Computed values

Ag3Sn5 [Pmmm] by AM05 => heat of formation 0.06 eV per atom
SnGeGa₄Se₈ [R3m] by PBEsol => heat of formation -0.33 eV per atom